First-principles data

Compound  Case  Functional  Remark  Result
nitrogen at the sigma-3 (110) CSL twist boundary of body-centred cubic Mo  one solute atom per 0.84 nm²  r2SCAN  only its sign was checked against measurements  Rice-Wang change in the work of separation per solute atom (negative if embrittling) (solute at its most stable site on either fracture surface) -1.11 eV; change in the work of separation per area (solute at its most stable site on either fracture surface) -0.21 J/m²
wurtzite AlN with Ga on 16.7% of the cation sites and Gd on 16.7% of the cation sites  stress-free, one quasi-random Al32Ga8Gd8N48 cell  HSE06  -  static permittivity perpendicular to c (at fixed strain) 9.58; static permittivity along c (at fixed strain) 11.47
polar o-HfO2 (Pca2_1) with a cation sublattice that is 6.25% Mo and 3.12% vacant, the vacancies compensating the Mo  stress-free, one quasi-random Hf29Mo2O64 cell, uniform polarization reversal with the polar and spacer layers swapping roles  PBEsol  the same calculation in r2SCAN+rVV10 missed its lab check; another path to the same state is lower; real films switch at far lower fields  intrinsic coercive field from the path's steepest slope (forward) 12.9 MV/cm; intrinsic coercive field from the path's steepest slope (backward) 12.1 MV/cm
perovskite CaTiO3 with 2 substitutional La_Ca and 1 V_Ca in 8 formula units  lowest arrangement found, stress-free, space group Pmm2, pseudocubic axes a ≤ b ≤ c  r2SCAN+rVV10  this method missed its lab check; the perovskite cell's tilts and polarity may come from its cation order; the cell is polar, so this may be a frozen ferroelectric's response  soft-mode frequency along a 64 cm-1; soft-mode frequency along b 117 cm-1; soft-mode frequency along c 84 cm-1; soft-mode share of the ionic permittivity along a 0.61; soft-mode share of the ionic permittivity along b 0.31; soft-mode share of the ionic permittivity along c 0.37
amorphous ternary oxide containing indium and gallium in a mole ratio of 1 to 1  O atom (neighbours Ga at 1.95 Å (which has 5 O), In at 2.08 Å (5 O), In at 2.27 Å (6 O), In at 2.39 Å (6 O)), defect-free, quenched sample 2  HSE06 ΔSCF on r2SCAN geometries  not checked against measurements; a learned potential made the glass  core-level O 1s binding-energy shift (relative to its element's mean in the defect-free film) 0.47 eV
bare W(110) versus amorphous Si3N4 with 4.3 NH2 and 4.3 NH per nm²  initial uptake of tetrakis(dimethylamido)hafnium with no inhibitor, precursor at 10 Pa  transition-state theory on optB88-vdW//r2SCAN+rVV10 (no better than guessing on published processes)  r2SCAN+rVV10 missed its lab check on sticking probabilities; first steps on ideal surfaces, not a film's selectivity; one patch of a glass that a learned potential made; the slab has a lower form; this approach missed its lab check on selectivity; uptake on W(110) may be too high  log10 of the uptake rate on W(110) over that on Si3N4 (150 °C) 0.3; log10 of the uptake rate on W(110) over that on Si3N4 (250 °C) 1.9; log10 of the uptake rate on W(110) over that on Si3N4 (350 °C) 3.3
bare TiN(100)  reaction WCl5 → WCl4* + Cl* at a full inhibitor layer of bis(dimethylamino)dimethylsilane (bound by SiMe2(NMe2)2 → SiC4H12N* + C2H6N*; 1.1 per nm²), less one molecule per cell,, 1.78 nm² cell  rev-vdW-DF2//r2SCAN+rVV10  not checked against measurements; its electronic state is in doubt  transition-state energy (relative to the separated reactants) -4.51 eV; activation barrier (from the adsorbed state) 0.91 eV; shift of the transition-state energy by the inhibitor (inhibited less uninhibited surface, each at its best site) -0.26 eV; reaction energy (from the separated reactants to the adsorbed products) -5.46 eV
Si(001)-(2×1):H  reaction SnH4(g) + H* → SnH3* + H2(g) (exchange with a surface group; the molecule's Sn atom gives one of its own H atoms to the leaving group, and takes the surface's) at a surface Si atom, 2.36 nm² cell  transition-state theory on ωB97M-V//r2SCAN+rVV10 with a CCSD(T) cluster correction  not checked against measurements  log10 of the rate of crossing the barrier in s⁻¹ (from the gas at 1 Torr, per free site, 400 °C) -9.4; log10 of the rate of crossing the barrier in s⁻¹ (from the gas at 1 Torr, per free site, 600 °C) -6.1; log10 of the rate of crossing the barrier in s⁻¹ (from the gas at 1 Torr, per free site, 800 °C) -3.9; log10 of the rate of crossing the barrier in s⁻¹ (from the gas at 1 Torr, per free site, 1000 °C) -2.4; log10 of the rate constant of crossing the barrier in s⁻¹ (from the adsorbed state, 400 °C) -1.8; log10 of the rate constant of crossing the barrier in s⁻¹ (from the adsorbed state, 600 °C) 1.9